{"formula": "metathesis reaction TiI4 + Al(CH3)3 → Ti(CH3)I3 + Al(CH3)2I in the gas phase", "xc": "transition-state theory with Eckart tunneling on ωB97M-V//ωB97X-D3(BJ)", "remark": "not checked against measurements; one step's saddle wasn't found in DFT; overstated, as the saddle lies below the reactants", "log10 k at 100 °C (high-pressure limit, k in cm³ molecule⁻¹ s⁻¹)": -15.2, "log10 k at 200 °C (high-pressure limit, k in cm³ molecule⁻¹ s⁻¹)": -15.0, "log10 k at 300 °C (high-pressure limit, k in cm³ molecule⁻¹ s⁻¹)": -14.9, "log10 k at 400 °C (high-pressure limit, k in cm³ molecule⁻¹ s⁻¹)": -14.7}
{"formula": "pristine (0001) face of the α polymorph of Al2O3", "case": "ordered monolayer of the amine C4H11N (R-NH2 → RNH2*, R = butyl), 3.41 molecules per square nanometre, with 2 in the computational cell", "xc": "rev-vdW-DF2", "remark": "this kind of calculation missed its lab check; such tilts were far too large", "average inclination of the tails to the substrate normal [deg]": 64}
{"formula": "4H-SiC", "sg": "P63mc", "case": "C on Si's site next to a vacancy of Si, 4H polytype, charge -2, spin 1, on the hexagonal site of Si and the quasi-cubic site of Si, about C1 symmetry, nucleus: C with 3 Si at 1.82 to 1.83 Å, 3.42 Å from the atom with the most spin", "xc": "DFT-HSE06", "isotropic ¹³C hyperfine coupling constant [MHz]": 54.7, "¹³C anisotropic hyperfine parameter b (A∥ = a + 2b) [MHz]": 24.8, "integrated spin magnetization in the atom's Voronoi volume [electrons]": 0.566, "s contribution to the site's PAW-sphere spin magnetisation [electrons]": 0.025, "p-orbital spin population in the atom's PAW sphere [electrons]": 0.283}
{"formula": "amorphous gallium-zinc oxide (5:1 Ga:Zn)", "case": "Zn atom (neighbours O at 1.90, 1.90 and 2.11 Å; nearest metal Ga at 2.89 Å; 2.04 Å from the defect) at an O vacancy (charge +1; the missing O was bonded to 2 Ga and 1 Zn; nearest metals Ga at 1.8 Å, Zn at 2.0 Å, Ga at 2.7 Å, Ga at 3.2 Å and Ga at 3.7 Å)", "xc": "DFT-r2SCAN", "remark": "a learned potential made the glass; this form is never the stable one in HSE06", "atomic s spin population ρs in the PAW sphere [electrons]": 0.023, "p-orbital spin population in the atom's PAW sphere [electrons]": 0.028, "d-orbital spin population in the atom's PAW sphere [electrons]": 0.007}
{"formula": "B19 MoRh", "sg": "No. 51", "case": "r²SCAN meta-GGA geometry, axes labelled c, a, b from longest to shortest", "xc": "DFT-PBEsol", "remark": "the lattice has imaginary phonons at 295 K in one or more functionals", "ρ₀λ product along a (constant mean free path approximation) [×10⁻¹⁶ Ω m²]": 6.58, "ρλ along the b axis at constant λ [×10⁻¹⁶ Ω m²]": 5.35, "resistivity–mean free path product for transport along c, constant-λ approximation [×10⁻¹⁶ Ω m²]": 7.68, "resistivity scaling figure of merit ρλ (constant-λ approximation, from orientation-averaged σ) [×10⁻¹⁶ Ω m²]": 6.39}
{"formula": "NiAl(110)/N/NiAl(110) sandwich (CsCl-type NiAl, 3.4 N atoms per nm²)", "case": "sequence from the lowest layer up, close-packed atomic rows parallel to each other", "xc": "DFT-r2SCAN", "remark": "this method missed its lab check; an idealized interface", "interface-stack work of separation, weakest plane [J/m^2]": 2.91}
{"formula": "the aqueous equilibrium [Y(H2O)8]³⁺ + C4H4O6²⁻ ⇌ [Y(C4H4O6)(H2O)5]⁺ + 3 H2O", "case": "ligand, in any protonation state: L-tartrate", "xc": "r2SCAN-D4/SMD//B3LYP-D4 with 12 explicit outer waters", "remark": "the same calculation in ωB97M-V/SMD missed its lab check; the method's mean absolute error on like measurements is 1.9 log units", "log K for binding at 25 °C": 9.6}
{"formula": "Ru", "sg": "P63/mmc", "case": "P trapped at a vacancy, P next to 12 Ru", "xc": "RPBE on rescaled r2SCAN geometries", "remark": "not checked against measurements; the small cell strains the interstitial, raising its energy", "binding energy Eb between the vacancy and the P interstitial (zero-point vibrations omitted, positive if binding is favourable) [eV]": 5.38, "P–vacancy binding energy (relative to interstitial P, positive for attraction, with r2SCAN ZPE correction) [eV]": 5.46}